Calculated properties

tungsten thermal ALD on the W(110) surface by alternating W(CH3)6 and N2O pulses, doses: 10 Pa for 2 s then 100 Pa for 10 s, with 5 s purges by a mean-field microkinetic model on RPBE//rev-vdW-DF2 (worse than guessing on published processes) (remark: this model missed its lab check; the model has no sink for the precursor's carbon, so any that stays limits growth; saturation is unsure, as dense layers rebuild the surface; no growth of W, with solid W17O47 favoured; that may be false, as this functional puts deposition too far uphill) -> net W growth per cycle (400 °C) 0.00 atoms/nm²